DFT results

Calculations on Sc5ZrIn4 in P4/mmm, tetragonal with PBEsol yield a bulk modulus of 74 GPa. With PBEsol, we obtain for a neutral Al monovacancy (site 5 of 5) in Ga3Al5N7As in Cm, monoclinic (32-atom supercell, referenced to the pure elements) a formation energy of 6.76 eV. With HSE06, we obtain for the (11-20) surface of Ba2NH in P-3m1 (7.7 Å film) a distance between the film's outermost nuclei of 6.143 Å and a shortest distance between two atoms of 2.474 Å. With PBEsol, we obtain for the (001) surface of LiCrGe2O6 in C2/c (10.2 Å film) a largest spin moment on one atom of 2.436 μB. Calculations on a Ge dopant on a Sb site (next to 4 In and 2 Sb) in In2Ga3Sb5 in F222, orthorhombic (1/15 substitution) with r2SCAN yield a substitution energy of 0.36 eV. With r2SCAN, we obtain for CrAg8 in I4/mmm, tetragonal a formation energy of 0.07 eV per atom. Calculations on neutral H in an interstitial position in Sr2WAgO6 in C2/m, monoclinic (periodic cell with 30 atoms) with PBEsol yield a density of states within about 0.4 eV of the Fermi level of 0.205 states/eV per atom. Calculations on Cd3Zn3Se5Te in Cm, monoclinic with PBEsol yield an electron effective mass of 0.07 electron masses. Calculations on the (110) surface of Mn2NiAl3 in P4/mmm (7.8 Å film) with HISS (remark: doubtful: it includes the strain energy of another functional's geometry) yield a surface energy of 1.27 J/m². With PBEsol, we obtain for the (100) surface of ScAlGe in Cmcm (9.8 Å film) a calculated band gap of 0.00 eV. Calculations on Na2TlFeO4 in P2/m with PBEsol+DMFT yield a largest lasting moment of a d shell in the paramagnet of 4.747 μB and a largest instantaneous moment of a d shell of 4.770 μB. With rVV10, we obtain for a nanosheet of Nb2Se3 in P3m1, trigonal (1L) a formation energy of -0.67 eV per atom. Calculations on Hf9Zr13Ta2N24 in P31m, trigonal (short dopant–dopant distance) with SevenNet-0 (machine-learned potential) yield an interaction energy of the pair (negative for attraction) of 0.162 eV. With rev-vdW-DF2, we obtain for NbSn2Te4Se2 in C2/m, monoclinic a density of states within about 0.4 eV of the Fermi level of 0.479 states/eV per atom. With HSE03, we obtain for a neutral H interstitial in Sc8As3Te4S in R-3m (32-atom cell) a density of states within about 0.4 eV of the Fermi level of 0.365 states/eV per atom. Calculations on Pd4Si in P4/nbm, tetragonal with PBEsol yield a volume of 14.7 Å³ per atom. With PBEsol+SOC, we obtain for the (100) PrCu2Ge2 surface in I4/mmm, tetragonal (film thickness 4.1 Å) a surface energy of 1.43 J/m². With PBEsol, we obtain for a Zn dopant on a Cu site in θ-CuGa2 (1/8 substitution) (remark: doubtful) a substitution energy of 0.47 eV. Calculations on a Ge dopant on an Al site in LiAlSi2O6 in C222, orthorhombic (1/4 substitution) with HSE06 yield a lattice constant a of 5.273 Å, a lattice constant b of 9.168 Å, a lattice constant c of 5.464 Å, a mean distance from the doped site to its 4 nearest neighbours of 1.906 Å and a change in volume per atom of 1.431 %. Calculations on the (100) RbK2OsO4 surface in I-4m2, tetragonal (film thickness 12.7 Å) with r2SCAN yield an electron affinity of 3.45 eV. Calculations on the (100) WAg surface in Cmme, orthorhombic (film thickness 4.7 Å) with LDA yield a density of states within about 0.2 eV of the Fermi level of 0.697 states/eV per atom. Calculations on a Ba dopant on a Na site (12-fold site) in Na2Ge3P3 in P-1, triclinic (1/8 substitution) with LDA (remark: doubtful: it includes the strain energy of another functional's geometry) yield a substitution energy of -0.63 eV. Calculations on a neutral Te monovacancy (site 1 of 3) in Mo2Re2S5Te3 in Pm, monoclinic (periodic cell with 48 atoms) with MS-B86bl (remark: doubtful: the cells may differ in a second way, such as a distortion that only some of them made, so their differences needn't come from the stated change) yield a density of states within about 0.4 eV of the Fermi level of 0.369 states/eV per atom. Calculations on the (100) Rh3Cu surface in I4/mmm, tetragonal (film thickness 3.7 Å) with HSE06 yield a calculated band gap of 0.00 eV. Calculations on Y5RhPd4 in P4/mmm, tetragonal with PBEsol yield a density of states within about 0.2 eV of the Fermi level of 0.602 states/eV per atom. With r2SCAN, we obtain for the (010) surface of InGa4As4Sb in Cm (4.1 Å film) an electron affinity of 3.65 eV. Calculations on a nanosheet of InGaSe2 in Pmm2, orthorhombic (1L) with r2SCAN yield an electron affinity of 3.96 eV. Calculations on the (001) SrMgGe surface in Pnma, orthorhombic (film thickness 4.2 Å) with PBEsol yield an electron affinity of 2.09 eV. With PET-MAD-S 1.6 (machine-learned potential), we obtain for CaMgLaAg in P4mm, tetragonal a formation energy of -0.19 eV per atom. With r2SCAN, we obtain for the (100) surface of SrRuRhP2 in I-4m2 (5.9 Å film) a surface energy of 1.54 J/m². Calculations on a neutral N interstitial in Zr5N5O2 in C2/m (36-atom cell) with HSE06 yield a density of states within about 0.4 eV of the Fermi level of 0.074 states/eV per atom. Calculations on the (100) ScMn2Al5 surface in I4/mmm, tetragonal (film thickness 3.9 Å) with r2SCAN (remark: doubtful) yield a density of states within about 0.2 eV of the Fermi level of 0.547 states/eV per atom.